Calculated properties

* the gas-phase protolysis TaH3Cp2 + N2H4 → TaH3(NH2NH)Cp + CpH: transition-state theory with Eckart tunneling on r²SCAN-D4//ωB97X-D3(BJ) (remark: the same calculation in ωB97M-V missed its lab check on rates) log10 of the high-pressure-limit rate constant (cm³ molecule⁻¹ s⁻¹) at 100 °C -29.9, log10 of the high-pressure-limit rate constant (cm³ molecule⁻¹ s⁻¹) at 200 °C -26.7, log10 of the high-pressure-limit rate constant (cm³ molecule⁻¹ s⁻¹) at 300 °C -24.5, log10 of the high-pressure-limit rate constant (cm³ molecule⁻¹ s⁻¹) at 400 °C -23.0
* the gas-phase ligand exchange Mo((CH3)3CN)2Cl2 + AlH3 → MoH((CH3)3CN)2Cl + AlH2Cl: transition-state theory with Eckart tunneling on r²SCAN-D4//ωB97X-D3(BJ) (remark: not checked against measurements; in ωB97M-V at 300 °C it's limited by collisions, so only an upper bound; overstated, as the saddle lies below the reactants; the pair may be trapped as a complex) log10 of the high-pressure-limit rate constant (cm³ molecule⁻¹ s⁻¹) at 100 °C -9.4, log10 of the high-pressure-limit rate constant (cm³ molecule⁻¹ s⁻¹) at 200 °C -9.3, log10 of the high-pressure-limit rate constant (cm³ molecule⁻¹ s⁻¹) at 300 °C -9.3, log10 of the high-pressure-limit rate constant (cm³ molecule⁻¹ s⁻¹) at 400 °C -9.2
* gas-phase CpH elimination InCp + HBr → InBr + HCp: transition-state theory with Eckart tunneling on ωB97M-V//ωB97X-D3(BJ) (remark: this method missed its lab check on rates) log10 of the high-pressure-limit rate constant (cm³ molecule⁻¹ s⁻¹) at 100 °C -18.3, log10 of the high-pressure-limit rate constant (cm³ molecule⁻¹ s⁻¹) at 200 °C -17.2, log10 of the high-pressure-limit rate constant (cm³ molecule⁻¹ s⁻¹) at 300 °C -16.4, log10 of the high-pressure-limit rate constant (cm³ molecule⁻¹ s⁻¹) at 400 °C -15.8
* gas-phase protolysis Ni(CH2CHCH2)Cp + PH3 → Ni(PH2)Cp + CH3CHCH2: transition-state theory with Eckart tunneling on ωB97M-V//ωB97X-D3(BJ) (remark: this method missed its lab check on rates; needs a change of spin, so may be far slower) decadic logarithm of the infinite-pressure rate coefficient in cm³ s⁻¹ molecule⁻¹ for the singlet route at 100 °C -24.9, decadic logarithm of the infinite-pressure rate coefficient in cm³ s⁻¹ molecule⁻¹ for the singlet route at 200 °C -22.7, decadic logarithm of the infinite-pressure rate coefficient in cm³ s⁻¹ molecule⁻¹ for the singlet route at 300 °C -21.1, decadic logarithm of the infinite-pressure rate coefficient in cm³ s⁻¹ molecule⁻¹ for the singlet route at 400 °C -19.9
* gas-phase reaction MoCp2 + Si(NH2)(OSiH3)3 → MoH(NHSi(OSiH3)3)Cp2, second reactant: a molecular model of an amino group on oxide; surface modeled: silicon oxynitride: transition-state theory with Eckart tunneling on PBE0-D3(BJ)//ωB97X-D3(BJ) (remark: not checked against measurements; needs a change of spin, so may be far slower; another path, which needs no crossing of spins, may set the rate) decadic logarithm of the infinite-pressure rate coefficient in cm³ s⁻¹ molecule⁻¹ for the singlet route at 100 °C -22.3, decadic logarithm of the infinite-pressure rate coefficient in cm³ s⁻¹ molecule⁻¹ for the singlet route at 200 °C -21.4, decadic logarithm of the infinite-pressure rate coefficient in cm³ s⁻¹ molecule⁻¹ for the singlet route at 300 °C -20.8, decadic logarithm of the infinite-pressure rate coefficient in cm³ s⁻¹ molecule⁻¹ for the singlet route at 400 °C -20.3
* the gas-phase protolysis Rh(C2H4)2Cp + CH3SH → Rh(C2H4)2(CH3S) + CpH: transition-state theory with Eckart tunneling on ωB97M-V//ωB97X-D3(BJ) (remark: this method missed its lab check on rates; part of the path wasn't followed, so the barrier may be higher) log10 of the high-pressure-limit rate constant (cm³ molecule⁻¹ s⁻¹) at 100 °C -30.8, log10 of the high-pressure-limit rate constant (cm³ molecule⁻¹ s⁻¹) at 200 °C -27.4, log10 of the high-pressure-limit rate constant (cm³ molecule⁻¹ s⁻¹) at 300 °C -25.1, log10 of the high-pressure-limit rate constant (cm³ molecule⁻¹ s⁻¹) at 400 °C -23.5
* the gas-phase silylation ZrF4 + SiH2Cl2 → Zr(SiHCl2)F3 + HF: transition-state theory with Eckart tunneling on PW6B95-D3(BJ)//ωB97X-D3(BJ) (remark: not checked against measurements) log10 of the high-pressure-limit rate constant (cm³ molecule⁻¹ s⁻¹) at 100 °C -41.7, log10 of the high-pressure-limit rate constant (cm³ molecule⁻¹ s⁻¹) at 200 °C -35.8, log10 of the high-pressure-limit rate constant (cm³ molecule⁻¹ s⁻¹) at 300 °C -31.9, log10 of the high-pressure-limit rate constant (cm³ molecule⁻¹ s⁻¹) at 400 °C -29.2
* ligand exchange Ti(N(CH3)2)4 + SiH2Cl2 → TiH(N(CH3)2)3 + SiHCl2N(CH3)2 in the gas phase: transition-state theory with Eckart tunneling on r²SCAN-D4//ωB97X-D3(BJ) (remark: not checked against measurements) log10 of the high-pressure-limit rate constant (cm³ molecule⁻¹ s⁻¹) at 100 °C -22.0, log10 of the high-pressure-limit rate constant (cm³ molecule⁻¹ s⁻¹) at 200 °C -20.9, log10 of the high-pressure-limit rate constant (cm³ molecule⁻¹ s⁻¹) at 300 °C -20.1, log10 of the high-pressure-limit rate constant (cm³ molecule⁻¹ s⁻¹) at 400 °C -19.5
* gas-phase protolysis TaH3Cp2 + CH3CH2OH → TaH3(CH3CH2O)Cp + CpH: transition-state theory with Eckart tunneling on r²SCAN-D4//ωB97X-D3(BJ) (remark: the same calculation in ωB97M-V missed its lab check on rates; part of the path wasn't followed, so the barrier may be higher) log10 of the high-pressure-limit rate constant (cm³ molecule⁻¹ s⁻¹) at 100 °C -29.5, log10 of the high-pressure-limit rate constant (cm³ molecule⁻¹ s⁻¹) at 200 °C -26.3, log10 of the high-pressure-limit rate constant (cm³ molecule⁻¹ s⁻¹) at 300 °C -24.2, log10 of the high-pressure-limit rate constant (cm³ molecule⁻¹ s⁻¹) at 400 °C -22.7